## NdTeCl (P4/nmm), electrons as charge carriers
r2SCAN+SOC results
remark: The undoped crystal's own electrons and holes change the coefficient by 10 μV/K or more up to 10¹⁸ per cm³ at 600 K and up to 10¹⁹ at 900 K, and the second set's often at heavier doping and lower temperature too. Those values hang on the gap, and on giving electrons and holes the same relaxation time. r2SCAN usually makes a gap too narrow. In the DFT code and without spin-orbit coupling, HSE06 gives these bands a gap of 1.00 eV
thermopower at 600 K for a doping level of 1e+18 cm⁻³: -362 μV K⁻¹
thermopower at 600 K for a doping level of 1e+19 cm⁻³: -275 μV K⁻¹
thermopower at 600 K for a doping level of 1e+20 cm⁻³: -108 μV K⁻¹

## cesium tetrafluoroaurate (Immm), hole carriers
HSE06+SOC results
thermopower at 600 K for a doping level of 1e+18 cm⁻³: 729 μV K⁻¹
thermopower at 600 K for a doping level of 1e+19 cm⁻³: 531 μV K⁻¹
thermopower at 600 K for a doping level of 1e+20 cm⁻³: 332 μV K⁻¹
thermopower at 600 K for a doping level of 1e+21 cm⁻³: 133 μV K⁻¹

## BaSnSi2O6 (Cmcm), electrons as charge carriers
r2SCAN+SOC results
thermopower at 600 K for a doping level of 1e+18 cm⁻³: -625 μV K⁻¹
thermopower at 600 K for a doping level of 1e+19 cm⁻³: -427 μV K⁻¹
thermopower at 600 K for a doping level of 1e+20 cm⁻³: -236 μV K⁻¹
thermopower at 600 K for a doping level of 1e+21 cm⁻³: -86 μV K⁻¹

## Ag2B2SeS3 (C2), hole carriers
r2SCAN+SOC results
thermopower at 600 K for a doping level of 1e+18 cm⁻³: 710 μV K⁻¹
thermopower at 600 K for a doping level of 1e+19 cm⁻³: 513 μV K⁻¹
thermopower at 600 K for a doping level of 1e+20 cm⁻³: 326 μV K⁻¹
thermopower at 600 K for a doping level of 1e+21 cm⁻³: 166 μV K⁻¹